Simulation summary

DFT-LDA predicts that AlGa<sub>3</sub>P<sub>3</sub>As [Cm] has an enthalpy of mixing ΔH<sub>mix</sub> from the Cm end members Ga<sub>4</sub>P<sub>3</sub>As and Al<sub>4</sub>P<sub>3</sub>As of 1.659 meV atom⁻¹. DFT-LDA predicts that Al<sub>2</sub>Ga<sub>2</sub>P<sub>3</sub>As [Cm] has an enthalpy of mixing ΔH<sub>mix</sub> from the Cm end members Ga<sub>4</sub>P<sub>3</sub>As and Al<sub>4</sub>P<sub>3</sub>As of 6.936 meV atom⁻¹.